Calculated properties

We ran r2SCAN+U on the rhombohedral Ca3NiMnO6(02-21) surface (R-3c) (terminated by O (out of CaNiO2), with O and Ca beneath, from the bulk band edges) and found that its electron affinity is 2.52 eV.
We ran r2SCAN on the triclinic GeAs2O7(110) surface (P-1) (terminated by a half layer of O, with As beneath, from the bulk band edges) and found that its electron affinity is 6.36 eV.
We ran r2SCAN on the tetragonal BaCu2S2(101) surface (terminated by a half layer of Ba, with Cu beneath, from the bulk band edges) and found that its electron affinity is 1.71 eV.
We ran r2SCAN+rVV10 on the tetragonal Sr5Sb3F(001) surface (I4/mcm) (terminated by a half layer of SbF, with 2 Sr beneath, from the bulk band edges) and found that its electron affinity is 3.03 eV.